## Cl/Si(100)-(2×1) (1 Cl per dimer atom) vs a-HfO2 (OH density 6.7 nm⁻²), initial uptake of MoO2Cl2 after the inhibitor butanethiol (100 Pa; a layer with a one-molecule gap in each cell wherever it stays), precursor at 10 Pa
transition-state theory on rev-vdW-DF2//r2SCAN+rVV10 (no better than guessing on published processes) results
remark: this method missed its lab check on sticking probabilities; first steps on ideal surfaces, not a film's selectivity; one patch of a glass that a learned potential made; the limits are for a further step that takes 1 s or no time; this approach missed its lab check on selectivity
lower limit of the log10 uptake rate ratio (Cl-terminated Si/HfO2) at 250 °C: -15.3
upper limit of log10 selectivity (ratio of uptake rates) for Cl-terminated Si over HfO2 at 250 °C: -7.1